DFT results

| crystal | space group | theory | remark | energy of mixing from MgSO4 and CdSO4 in the Cmcm structure [meV/atom] |
|---|---|---|---|---|
| MgCdS2O8 | Amm2 | MACE-MPA-0 (machine-learned potential) | doubtful: the cell and its end members may not have kept one structure | 22.57 |